Within HISS, RbBrF$_{2}$ [No. 194] (+2% biaxial strain in the (0001) plane) is found to have a computed band gap of 5.60 eV.

CdMgSSe [P-4m2] was studied in GW (G0W0 from r2SCAN), where its computed band gap equals 3.15 eV.

Within LDA, BaCu$_{4}$Sb$_{2}$ [No. 65] is found to have a computed band gap of 0.00 eV.

Experiment gives unstrained CuAlTe2 (I-42d) a band gap of 2.06 eV. chalcopyrite CuAlTe$_{2}$ (+3% biaxial strain in the (100) plane) was studied in r2SCAN0, where its computed band gap equals 2.97 eV.